First-principles data

a-SiO₂ with an OH site density of 4.1 sites/nm², reaction O-H* + MoOCl4 → O-MoOCl3* + HCl at a full inhibitor layer of trimethoxy(propyl)silane (bound by Si(nPr)(OMe)3 + H* → SiC5H13O2* + CH4O; 2.8 per nm²), less one molecule per cell,, slab cell with a surface area of 1.45 nm² by r²SCAN+rVV10 (remark: one patch of a glass that a learned potential made; the slab has a lower form) => reacting H-Cl distance at the transition state 1.60 Å, reacting Mo-O distance at the transition state 1.99 Å, rTS(O–H), shortest of 3 reacting contacts 1.01 Å, rTS(O–H), longest of 3 reacting contacts 1.57 Å, reacting Mo-Cl distance at the transition state 2.82 Å